DFT results

formula; method; ΔE_f [eV atom⁻¹]
A15 Nb3Ge; DFT-r2SCAN; -0.33